Simulation summary

We ran r2SCAN+rVV10 on BiCa4SSb (No. 63) and found that its DOS effective mass m_d* of the conduction band is 0.41 m_e, its CB effective density of states at 300 K is 6.7e+18 cm⁻³, its energy separation between the two lowest conduction bands is 0.05 eV, its m_h* is 0.39 m_e, its m*_DOS,h is 0.47 m_e and its hole effective density of states (Nv) at 300 K is 8.2e+18 cm⁻³.

When CaMoO6RaSr (No. 216) is calculated with r²SCAN, the DOS effective mass m_d* of the conduction band is 2.3 m_e, the CB effective density of states at 300 K is 8.9e+19 cm⁻³, the energy separation between the two lowest conduction bands is 0.81 eV, the m_h* is 2.5 m_e, the m*_DOS,h is 8.3 m_e and the hole effective density of states (Nv) at 300 K is 6e+20 cm⁻³.

We ran r2SCAN+U on Ba3ZnW2O9 (C2) and found that its DOS effective mass m_d* of the conduction band is 4.5 m_e, its CB effective density of states at 300 K is 2.4e+20 cm⁻³, its separation between the lowest conduction band and the next one of the same spin is 0.42 eV, its m_h* is 3.9 m_e, its m*_DOS,h is 3.1 m_e and its hole effective density of states (Nv) at 300 K is 1.3e+20 cm⁻³.

When GeAs4Se8 (F-43m) is calculated with r2SCAN+rVV10, the DOS effective mass m_d* of the conduction band is 0.52 m_e, the CB effective density of states at 300 K is 9.4e+18 cm⁻³, the energy separation between the two lowest conduction bands is 1.18 eV, the m_h* is 0.56 m_e, the m*_DOS,h is 2.5 m_e and the hole effective density of states (Nv) at 300 K is 1e+20 cm⁻³.

We ran r2SCAN+rVV10 on K2La2Se6U (No. 12) and found that its DOS effective mass m_d* of the conduction band is 12 m_e, its CB effective density of states at 300 K is 1.1e+21 cm⁻³, its separation between the lowest conduction band and the next one of the same spin is 0.15 eV, its m*_DOS,h is 18 m_e, its hole effective density of states (Nv) at 300 K is 1.9e+21 cm⁻³ and its VB1–VB2 splitting in the spin channel of the VBM is 0.00 eV.

We ran r2SCAN+rVV10 on SnO2Se2Cl8 (C2/c) and found that its DOS effective mass m_d* of the conduction band is 1.2 m_e, its CB effective density of states at 300 K is 3.2e+19 cm⁻³, its energy separation between the two lowest conduction bands is 0.13 eV, its m_h* is 4.7 m_e, its m*_DOS,h is 6.1 m_e and its hole effective density of states (Nv) at 300 K is 3.7e+20 cm⁻³.

When Cs3TlCe2Se6 (C2/m) is calculated with r2SCAN+rVV10, the DOS effective mass m_d* of the conduction band is 25 m_e, the CB effective density of states at 300 K is 3.1e+21 cm⁻³, the energy separation between the two lowest conduction bands is 0.00 eV, the m_h* is 2.9 m_e, the m*_DOS,h is 4.2 m_e and the hole effective density of states (Nv) at 300 K is 2.2e+20 cm⁻³.

We ran r²SCAN on K2B12F12·2H2O (No. 14) and found that its DOS effective mass m_d* of the conduction band is 0.75 m_e, its CB effective density of states at 300 K is 1.6e+19 cm⁻³, its energy separation between the two lowest conduction bands is 0.58 eV, its m*_DOS,h is 26 m_e, its hole effective density of states (Nv) at 300 K is 3.3e+21 cm⁻³ and its energy separation ΔE to the next valence band is 0.00 eV.

We ran r²SCAN on Ba4Sm4Zn3PtO15 (P63mc) and found that its DOS effective mass m_d* of the conduction band is 6.8 m_e, its CB effective density of states at 300 K is 4.5e+20 cm⁻³, its energy separation between the two lowest conduction bands is 0.00 eV, its m_h* is 12 m_e, its m*_DOS,h is 16 m_e and its hole effective density of states (Nv) at 300 K is 1.6e+21 cm⁻³.

We ran r²SCAN on Cs2K3IrO6 (C2/m) and found that its DOS effective mass m_d* of the conduction band is 13 m_e, its CB effective density of states at 300 K is 1.1e+21 cm⁻³, its separation between the lowest conduction band and the next one of the same spin is 0.33 eV, its m_h* is 15 m_e, its m*_DOS,h is 11 m_e and its hole effective density of states (Nv) at 300 K is 8.8e+20 cm⁻³.

We ran r2SCAN+U on CuNi2O24P6Ti3 (No. 1) and found that its DOS effective mass m_d* of the conduction band is 12 m_e, its CB effective density of states at 300 K is 1e+21 cm⁻³, its separation between the lowest conduction band and the next one of the same spin is 0.39 eV, its m*_DOS,h is 14 m_e, its hole effective density of states (Nv) at 300 K is 1.4e+21 cm⁻³ and its VB1–VB2 splitting in the spin channel of the VBM is 0.64 eV.

When BiO14P5 (No. 62) is calculated with r²SCAN, the DOS effective mass m_d* of the conduction band is 6.1 m_e, the CB effective density of states at 300 K is 3.8e+20 cm⁻³, the energy separation between the two lowest conduction bands is 0.00 eV, the m_h* is 12 m_e, the m*_DOS,h is 12 m_e and the hole effective density of states (Nv) at 300 K is 1e+21 cm⁻³.

When C7H8AgN3O4 (No. 2) is calculated with r2SCAN+rVV10, the DOS effective mass m_d* of the conduction band is 5.3 m_e, the CB effective density of states at 300 K is 3e+20 cm⁻³, the energy separation between the two lowest conduction bands is 0.13 eV, the m_h* is 2.1 m_e, the m*_DOS,h is 4.4 m_e and the hole effective density of states (Nv) at 300 K is 2.3e+20 cm⁻³.

We ran r²SCAN on CCa4N4 (No. 62) and found that its DOS effective mass m_d* of the conduction band is 0.59 m_e, its CB effective density of states at 300 K is 1.1e+19 cm⁻³, its energy separation between the two lowest conduction bands is 0.28 eV, its m_h* is 4.3 m_e, its m*_DOS,h is 7.9 m_e and its hole effective density of states (Nv) at 300 K is 5.5e+20 cm⁻³.

When F5MgPu (No. 15) is calculated with r²SCAN, the DOS effective mass m_d* of the conduction band is 37 m_e, the CB effective density of states at 300 K is 5.7e+21 cm⁻³, the separation between the lowest conduction band and the next one of the same spin is 0.37 eV, the m*_DOS,h is 48 m_e, the hole effective density of states (Nv) at 300 K is 8.4e+21 cm⁻³ and the VB1–VB2 splitting in the spin channel of the VBM is 0.09 eV.

When Rb2Ca(SeO3)2 (R-3m) is calculated with r2SCAN+rVV10, the DOS effective mass m_d* of the conduction band is 3.4 m_e, the CB effective density of states at 300 K is 1.6e+20 cm⁻³, the energy separation between the two lowest conduction bands is 0.53 eV, the m_h* is 1.6 m_e, the m*_DOS,h is 1.8 m_e and the hole effective density of states (Nv) at 300 K is 5.9e+19 cm⁻³.

When CoLi2O6Rh2 (No. 12) is calculated with r2SCAN+U, the DOS effective mass m_d* of the conduction band is 17 m_e, the CB effective density of states at 300 K is 1.8e+21 cm⁻³, the separation between the lowest conduction band and the next one of the same spin is 1.29 eV, the m_h* is 4.8 m_e, the m*_DOS,h is 7.3 m_e and the hole effective density of states (Nv) at 300 K is 5e+20 cm⁻³.

When Gd3FeO6 (Cmc21) is calculated with r2SCAN+U, the DOS effective mass m_d* of the conduction band is 12 m_e, the CB effective density of states at 300 K is 1.1e+21 cm⁻³, the separation between the lowest conduction band and the next one of the same spin is 0.00 eV, the energy of the opposite-spin conduction band minimum above the CBM is 1.10 eV, the m_h* is 6.4 m_e and the m*_DOS,h is 8.0 m_e.

We ran r²SCAN on NaAcCd2O4 (I4/mmm) and found that its DOS effective mass m_d* of the conduction band is 0.18 m_e, its CB effective density of states at 300 K is 1.9e+18 cm⁻³, its energy separation between the two lowest conduction bands is 4.89 eV, its m_h* is 0.73 m_e, its m*_DOS,h is 4.8 m_e and its hole effective density of states (Nv) at 300 K is 2.7e+20 cm⁻³.

We ran r2SCAN+rVV10 on As2CsGaZn (No. 12) and found that its DOS effective mass m_d* of the conduction band is 0.66 m_e, its CB effective density of states at 300 K is 1.3e+19 cm⁻³, its energy separation between the two lowest conduction bands is 0.27 eV, its m_h* is 0.59 m_e, its m*_DOS,h is 1.8 m_e and its hole effective density of states (Nv) at 300 K is 5.9e+19 cm⁻³.

When (C6H10N2)(ClO4)2 (No. 2) is calculated with r2SCAN+rVV10, the DOS effective mass m_d* of the conduction band is 7.3 m_e, the CB effective density of states at 300 K is 4.9e+20 cm⁻³, the energy separation between the two lowest conduction bands is 0.24 eV, the m_h* is 3.9 m_e, the m*_DOS,h is 5.8 m_e and the hole effective density of states (Nv) at 300 K is 3.5e+20 cm⁻³.

We ran r²SCAN on CdO6Pb2Pu (No. 12) and found that its DOS effective mass m_d* of the conduction band is 10 m_e, its CB effective density of states at 300 K is 8.1e+20 cm⁻³, its separation between the lowest conduction band and the next one of the same spin is 0.00 eV, its m_h* is 20 m_e, its m*_DOS,h is 10 m_e and its hole effective density of states (Nv) at 300 K is 8.5e+20 cm⁻³.

When Cs2EuP4O12 (I-4) is calculated with r²SCAN, the DOS effective mass m_d* of the conduction band is 0.34 m_e, the CB effective density of states at 300 K is 5e+18 cm⁻³, the separation between the lowest conduction band and the next one of the same spin is 1.06 eV, the energy of the opposite-spin conduction band minimum above the CBM is 0.07 eV, the m*_DOS,h is 26 m_e and the hole effective density of states (Nv) at 300 K is 3.4e+21 cm⁻³.

When NpO6V2 (No. 12) is calculated with r2SCAN+U, the DOS effective mass m_d* of the conduction band is 8.4 m_e, the CB effective density of states at 300 K is 6.1e+20 cm⁻³, the separation between the lowest conduction band and the next one of the same spin is 0.03 eV, the energy of the opposite-spin conduction band minimum above the CBM is 0.90 eV, the m_h* is 3.5 m_e and the m*_DOS,h is 3.3 m_e.

We ran r²SCAN on BeO6P2 (No. 20) and found that its DOS effective mass m_d* of the conduction band is 0.58 m_e, its CB effective density of states at 300 K is 1.1e+19 cm⁻³, its energy separation between the two lowest conduction bands is 1.48 eV, its m_h* is 4.0 m_e, its m*_DOS,h is 3.3 m_e and its hole effective density of states (Nv) at 300 K is 1.5e+20 cm⁻³.

We ran r²SCAN on HMgN (No. 175) and found that its DOS effective mass m_d* of the conduction band is 0.40 m_e, its CB effective density of states at 300 K is 6.3e+18 cm⁻³, its energy separation between the two lowest conduction bands is 1.41 eV, its m_h* is 2.6 m_e, its m*_DOS,h is 5.9 m_e and its hole effective density of states (Nv) at 300 K is 3.6e+20 cm⁻³.

When RbK2PuO5 (Immm) is calculated with r²SCAN, the DOS effective mass m_d* of the conduction band is 17 m_e, the CB effective density of states at 300 K is 1.8e+21 cm⁻³, the separation between the lowest conduction band and the next one of the same spin is 0.00 eV, the m_h* is 7.1 m_e, the m*_DOS,h is 9.0 m_e and the hole effective density of states (Nv) at 300 K is 6.8e+20 cm⁻³.

We ran r²SCAN on SrBr2·H2O (No. 62) and found that its DOS effective mass m_d* of the conduction band is 0.33 m_e, its CB effective density of states at 300 K is 4.7e+18 cm⁻³, its energy separation between the two lowest conduction bands is 0.33 eV, its m_h* is 1.9 m_e, its m*_DOS,h is 2.3 m_e and its hole effective density of states (Nv) at 300 K is 8.5e+19 cm⁻³.

We ran r²SCAN on Ba2CuFO2 (No. 166) and found that its DOS effective mass m_d* of the conduction band is 3.5 m_e, its CB effective density of states at 300 K is 1.7e+20 cm⁻³, its energy separation between the two lowest conduction bands is 1.36 eV, its m_h* is 13 m_e, its m*_DOS,h is 24 m_e and its hole effective density of states (Nv) at 300 K is 3e+21 cm⁻³.

When F3KOTe (No. 4) is calculated with r²SCAN, the DOS effective mass m_d* of the conduction band is 8.4 m_e, the CB effective density of states at 300 K is 6.1e+20 cm⁻³, the energy separation between the two lowest conduction bands is 0.00 eV, the m_h* is 31 m_e, the m*_DOS,h is 19 m_e and the hole effective density of states (Nv) at 300 K is 2.1e+21 cm⁻³.

When Cs4HgSb2 (R-3m) is calculated with r2SCAN+rVV10, the DOS effective mass m_d* of the conduction band is 0.30 m_e, the CB effective density of states at 300 K is 4.2e+18 cm⁻³, the energy separation between the two lowest conduction bands is 0.71 eV, the m_h* is 1.5 m_e, the m*_DOS,h is 2.9 m_e and the hole effective density of states (Nv) at 300 K is 1.3e+20 cm⁻³.

We ran r2SCAN+rVV10 on BrCs2I5Np (No. 107) and found that its DOS effective mass m_d* of the conduction band is 9.4 m_e, its CB effective density of states at 300 K is 7.2e+20 cm⁻³, its separation between the lowest conduction band and the next one of the same spin is 0.00 eV, its m_h* is 5.0 m_e, its m*_DOS,h is 7.2 m_e and its hole effective density of states (Nv) at 300 K is 4.9e+20 cm⁻³.